a Si vacancy near the interface of SiO2 on 4H-SiC(1-100), 3.7 Å into the 4H-SiC from interface 1, at a site bonded to 4 C | HSE06 (remark: one site in one model; the defect moves or rebonds away from this site; this method missed its lab check) | effective correlation energy U_eff at charge state +1: 0.78 eV | effective correlation energy U_eff at charge state 0: 0.10 eV | effective correlation energy U_eff at charge state -1: 0.20 eV